Simulation summary

formula  space group  system  functional  remark  result
LaBiO2  P21/m  -  r²SCAN+rVV10  -  energy of formation -2.5 eV per atom
Ba2Sr2MnFeWSbO12  P42  -  DFT (r2SCAN)  -  net moment 0.0 μB per atom
AuBaKTe(100) surface  No. 129  -  DFT (r2SCAN)  -  surface energy 0.3 J/m²
In2Al3N5  P21  -  DFT (r2SCAN)  -  density 5.17 g/cm³; energy above competing phases 27 meV/atom; cohesive energy 4.94 eV/atom
Mn2WB2C  No. 65  -  DFT (r2SCAN)  -  density 9.99 g/cm³; energy above competing phases 83 meV/atom; cohesive energy 6.01 eV/atom; states at Fermi level 0.31 per eV per atom
Ca3CSe  No. 62  -  DFT (r2SCAN)  -  energy of formation -0.8 eV per atom
B2 RuV(110) surface  -  -  DFT (r2SCAN)  -  surface energy 2.6 J/m²
La2CdIn  Fm-3m  -  DFT (r2SCAN)  -  largest atomic moment 0.20 μB; magnetisation 0.08 T; size of the spin polarisation at Fermi level 7 %; lead of parallel spins over the best other order 10 meV per magnetic atom
Zr3ScN5  No. 194  -  DFT (r2SCAN)  -  net moment 0.0 μB per atom
SnInSb  No. 119  -  r²SCAN+rVV10  -  shear modulus 17 GPa; Young's modulus 46 GPa
Ca3Sc  P4/nmm  -  DFT (r2SCAN)  -  net moment 0.0 μB per atom
Sn9Ni3Co9Zr8Sc  No. 157  -  DFT (r2SCAN)  -  net moment 0.0 μB per atom
Mn4Ti3Sc  No. 229  no spin  DFT (r2SCAN)  -  volume 14 Å³ per atom
CdTe  No. 61  -  HSE06+D3  -  net moment 0.0 μB per atom
ReTe2Cl12  No. 2  -  hybrid DFT (HSE06)  -  calculated band gap 2.5 eV
Sc3InSe6  C2/m  -  r²SCAN+rVV10  -  calculated band gap 0.9 eV
Zr7O11NF9  No. 158  -  hybrid DFT (HSE06)  -  net moment 0.0 μB per atom
HgPtSr2  No. 38  -  r²SCAN+rVV10  -  bulk modulus 45 GPa
Li2Co  R-3m  -  DFT (r2SCAN)  -  bulk modulus 50 GPa
Mn2RuP  P4/mmm  -  DFT (r2SCAN)  -  shear modulus 60 GPa; Young's modulus 160 GPa
BeMgO2  No. 29  -  DFT (r2SCAN)  -  volume 8 Å³ per atom
GaZnCo4MoTa  No. 123  double counting: fixed, bands: pbesol, kelvin: 600  PBEsol+DMFT at 600 K with a fixed double counting, paramagnetic  -  paramagnet's gap by DMFT 0.0 eV; mass enhancement by DMFT 1.92; electronic heat capacity coefficient γ by DMFT, per formula unit 61.3 mJ/(mol K²); paramagnet's largest lasting local moment along one axis by DMFT 0.54 μB; largest instantaneous local moment along one axis by DMFT 1.76 μB
Ba2HgSn  Fm-3m  (331) surface  r²SCAN+rVV10  perhaps lowered by a distortion  surface energy 0.6 J/m²
Re2PCl13  P21/m  -  r²SCAN+rVV10  -  net moment 0.0 μB per atom